Simulation summary

surface reaction CH₃CH₂NHCH₃_ads → CH₃CHNHCH₃_ads + H_ads on single-crystal Ru(0001) | harmonic transition-state theory on optB88-vdW//rev-vdW-DF2 (remark: the same calculation in rev-vdW-DF2 missed its lab check on barriers) | log₁₀ of the forward rate constant k_f (s⁻¹) at 200 °C: 7.1 | log₁₀ of the forward rate constant k_f (s⁻¹) at 300 °C: 8.1 | log₁₀ of the forward rate constant k_f (s⁻¹) at 400 °C: 8.8 | log10 of the reverse reaction rate per site in s⁻¹ at unit coverages and 300 °C: 5.6 | log10 of the reaction probability per incident gas molecule at 300 °C: 0.0
reaction MoH2Cp2* + H* → MoHCp2* + H2* on Si-terminated hexagonal MoSi2(10-11) | harmonic transition-state theory on r2SCAN+rVV10//rev-vdW-DF2 (remark: the same calculation in rev-vdW-DF2 missed its lab check on barriers) | log10 k_fwd (s⁻¹ per site, unit coverages) at 200 °C: 3.2 | log10 k_fwd (s⁻¹ per site, unit coverages) at 300 °C: 4.8 | log10 k_fwd (s⁻¹ per site, unit coverages) at 400 °C: 6.0
elementary step *AlH(N(CH₃)₂) → *Al(N(CH₃)₂) + *H on the Al/Sc termination of Al₃Sc(111) | harmonic transition-state theory on optB88-vdW//rev-vdW-DF2 (remark: the same calculation in rev-vdW-DF2 missed its lab check on barriers) | log₁₀ of the forward rate constant k_f (s⁻¹) at 200 °C: 7.9 | log₁₀ of the forward rate constant k_f (s⁻¹) at 300 °C: 9.0 | log₁₀ of the forward rate constant k_f (s⁻¹) at 400 °C: 9.8 | log10 of the reverse reaction rate per site in s⁻¹ at unit coverages and 300 °C: 9.1
the reaction H2* → 2 H* on Rh(111) precovered with 7.0 Cl per nm², 1.01 nm² cell | harmonic transition-state theory on r2SCAN+rVV10//rev-vdW-DF2 (remark: the same calculation in rev-vdW-DF2 missed its lab check on clean surfaces' barriers; the slab's lower magnetic state isn't used) | log₁₀ of the forward rate constant k_f (s⁻¹) at 200 °C: 10.3 | log₁₀ of the forward rate constant k_f (s⁻¹) at 300 °C: 10.2 | log₁₀ of the forward rate constant k_f (s⁻¹) at 400 °C: 10.2 | log10 of the reverse reaction rate per site in s⁻¹ at unit coverages and 300 °C: 7.8 | decadic logarithm of the reactive sticking coefficient at 300 °C in the absence of blocking by the layer: -1.8
the reaction N(CH3)2* + NH3* → HN(CH3)2* + NH2* on N/Ti-terminated TiN(100) | harmonic transition-state theory on r2SCAN+rVV10//rev-vdW-DF2 (remark: the same calculation in rev-vdW-DF2 missed its lab check on barriers; a lower minimum lies just before the saddle) | log10 k_fwd (s⁻¹ per site, unit coverages) at 200 °C: 11.1 | log10 k_fwd (s⁻¹ per site, unit coverages) at 300 °C: 11.4 | log10 k_fwd (s⁻¹ per site, unit coverages) at 400 °C: 11.6
the reaction SiF4* → SiF3* + F* on Ni/Si-terminated NiSi(111) | harmonic transition-state theory on r2SCAN+rVV10//rev-vdW-DF2 (remark: the same calculation in rev-vdW-DF2 missed its lab check on barriers) | log₁₀ of the forward rate constant k_f (s⁻¹) at 200 °C: 3.4 | log₁₀ of the forward rate constant k_f (s⁻¹) at 300 °C: 4.9 | log₁₀ of the forward rate constant k_f (s⁻¹) at 400 °C: 5.9 | log10 of the reverse reaction rate per site in s⁻¹ at unit coverages and 300 °C: -5.1 | log10 of the reaction probability per incident gas molecule at 300 °C: -7.9
surface dissociation step CH₃OH* + * → CH₃O* + H* on Al/Co-terminated CoAl(110) | harmonic transition-state theory on RPBE//rev-vdW-DF2 | log₁₀ of the forward rate constant k_f (s⁻¹) at 200 °C: 7.7 | log₁₀ of the forward rate constant k_f (s⁻¹) at 300 °C: 8.6 | log₁₀ of the forward rate constant k_f (s⁻¹) at 400 °C: 9.2 | log10 of the reverse reaction rate per site in s⁻¹ at unit coverages and 300 °C: 1.1 | log10 of the reaction probability per incident gas molecule at 300 °C: -6.6
formation of MoO₂(NH)* and H* from MoO(NH)(OH)* on the Mo/N-terminated β-Mo₂N(001) slab | harmonic transition-state theory on rev-vdW-DF2 (remark: this method missed its lab check on barriers; the program warned about an electronic state) | log₁₀ of the forward rate constant k_f (s⁻¹) at 200 °C: 6.2 | log₁₀ of the forward rate constant k_f (s⁻¹) at 300 °C: 7.4 | log₁₀ of the forward rate constant k_f (s⁻¹) at 400 °C: 8.3 | log10 of the reverse reaction rate per site in s⁻¹ at unit coverages and 300 °C: 1.2
the reaction CH3NH2* → CH2NH2* + H* on Cu(111) | harmonic transition-state theory on RPBE//rev-vdW-DF2 | log₁₀ of the forward rate constant k_f (s⁻¹) at 200 °C: -1.2 | log₁₀ of the forward rate constant k_f (s⁻¹) at 300 °C: 1.3 | log₁₀ of the forward rate constant k_f (s⁻¹) at 400 °C: 3.1 | log10 of the reverse reaction rate per site in s⁻¹ at unit coverages and 300 °C: 10.5 | log10 of the reaction probability per incident gas molecule at 300 °C: -13.9
surface reaction chd(ads) → cyclo[CH₂CHCHCHCHCH](ads) + H(ads) on Co(0001), chd: 1,3-cyclohexadiene | harmonic transition-state theory on rev-vdW-DF2 (remark: this method missed its lab check on barriers) | log₁₀ of the forward rate constant k_f (s⁻¹) at 200 °C: 12.6 | log₁₀ of the forward rate constant k_f (s⁻¹) at 300 °C: 12.7 | log₁₀ of the forward rate constant k_f (s⁻¹) at 400 °C: 12.7 | log10 of the reverse reaction rate per site in s⁻¹ at unit coverages and 300 °C: 7.2 | log10 of the reaction probability per incident gas molecule at 300 °C: 0.0
C₂H₄* dissociation to CH₂CH* + H* on Si-terminated IrSi(011) (cell axes ordered b < a < c) | harmonic transition-state theory on optB88-vdW//rev-vdW-DF2 (remark: the same calculation in rev-vdW-DF2 missed its lab check on barriers) | log₁₀ of the forward rate constant k_f (s⁻¹) at 200 °C: 5.8 | log₁₀ of the forward rate constant k_f (s⁻¹) at 300 °C: 7.1 | log₁₀ of the forward rate constant k_f (s⁻¹) at 400 °C: 8.0 | log10 of the reverse reaction rate per site in s⁻¹ at unit coverages and 300 °C: 8.8 | log10 of the reaction probability per incident gas molecule at 300 °C: -1.1
reaction AlH₂* + CuI* → AlH₂I* + Cu* on the Al-terminated θ-CuAl₂(001) surface | harmonic transition-state theory on RPBE//rev-vdW-DF2 (remark: the surface itself rearranges) | log10 k_fwd (s⁻¹ per site, unit coverages) at 200 °C: 5.5 | log10 k_fwd (s⁻¹ per site, unit coverages) at 300 °C: 6.7 | log10 k_fwd (s⁻¹ per site, unit coverages) at 400 °C: 7.5 | log10 of the reverse reaction rate per site in s⁻¹ at unit coverages and 300 °C: 10.3